Compound; Case; Functional; Remark; ¹⁷O quadrupolar coupling constant C_Q [MHz]; η_Q
a-InGaZnO4 (low density, 5.53 g/cc); "O atom (bonded to 1 Ga and 3 Zn; 2.80 Å from the defect) at an O vacancy holding one H (charge -1; as H on metal; the missing O was bonded to 1 In, 1 Ga and 1 Zn; nearest metals Ga at 1.8 Å, Zn at 1.9 Å, In at 2.6 Å, Ga at 2.8 Å and Ga at 3.4 Å)"; r²SCAN; "such values missed their lab check; a learned potential made the glass; metals trap two of the electrons, and in HSE06 such forms are almost never as stable as charge +1"; -2.19; 0.33